Simulation summary

ordered Ba2Mg1.5Zn0.5Al (space group Cm) / PBEsol / atomic volume: 32.2 A^3/atom
Al6P3AsSb2 (space group P3m1), +1% uniaxial strain along [0001] / r²SCAN (remark: without LO-TO splitting) / highest optical phonon frequency at Γ: 447 cm⁻¹
CsRbTe (space group F-43m) / LDA / CBM effective mass: 0.29 mₑ
rock-salt TiC (space group Fm-3m), uniaxial [111] strain of -1% / PET-MAD-S 1.6 (machine-learned potential) (remark: without LO-TO splitting) / highest optical phonon frequency at Γ: 478 cm⁻¹
ordered Y2P0.5As0.5Bi (space group P2/m) / HSE06 / electronic density of states near the Fermi level (within about 0.2 eV): 0.107 states/eV per atom
ordered CsNa0.5Li0.5MnTe2 (space group C222) / PBEsol (remark: not the ground state; doubtful) / CBM effective mass: 1.48 mₑ
RbRhTe2 (space group R-3m) / B1WC / computed band-gap energy: 1.21 eV
Ga2AlBN4 (space group P-42m) / r²SCAN / lowest Γ-point phonon frequency excluding acoustic modes (imaginary reported as negative): 207.1 cm⁻¹